Simulation summary

We ran HSE06 on a (001) slab of Sr2CoB2O6 [C2/m] (Sr termination above 2 O, from the bulk band edges) and found that its ionization energy is 4.56 eV. We ran r2SCAN on a (110) slab of ULi4O5 [I4/m] (Li termination above O, from the bulk band edges) and found that its ionization energy is 5.77 eV. When the (101) surface of Ba2WO5 [Pnma] (ending in 2 O over Ba, from the bulk band edges) is calculated with r2SCAN, the ionization energy is 4.91 eV. When the (100) surface of SrBi2O4 [C2/m] (ending in Bi over 2 O, from the bulk band edges) is calculated with HSE06, the ionization energy is 5.22 eV. We ran HSE06 on the (10-1) surface of Sr2Cu(BO3)2 [P21/c] (ending in O (out of BO) over Sr, B (out of BO) and O, from the bulk band edges) and found that its ionization energy is 5.56 eV. We ran HSE06 on a (001) slab of Zn2OS [I-42d] (half a plane of Zn termination above OS, from the bulk band edges) and found that its ionization energy is 6.17 eV. We ran r2SCAN on the (110) surface of Cu2HgGeSeS3 [Cm] (ending in half a plane of Hg over Se, from the bulk band edges) and found that its ionization energy is 4.79 eV. We ran HSE06 on a (001) slab of copper molybdate-III (O termination above O and Mo, from the bulk band edges) and found that its ionization energy is 9.68 eV. We ran r2SCAN+rVV10 on a (100) slab of BiSr4PO [I4mm] (BiSr4PO termination above BiSr4PO, from the bulk band edges) and found that its ionization energy is 3.50 eV. When a (101) slab of GeTe2 (germanium ditelluride) [I-42d] (half a plane of Te termination above Te and Ge, from the bulk band edges) is calculated with r2SCAN+rVV10, the ionization energy is 4.86 eV. We ran HSE06 on a (101) slab of orthorhombic barium digermanide (2 Ge termination above Ba, from the bulk band edges) and found that its ionization energy is 4.08 eV. We ran HSE06 on the (11-22) surface of BaZn(BO3)F [P-6] (ending in O over BaZnBF, from the bulk band edges) and found that its ionization energy is 6.95 eV.